Computed values

At the TM level, Si4CGe3 in Pmm2 shows a density of states within about 0.4 eV of the Fermi level of 0.089 states/eV per atom. According to r2SCAN, In5GaAs2Sb4 in C2 has a volume of 31.8 Å³ per atom.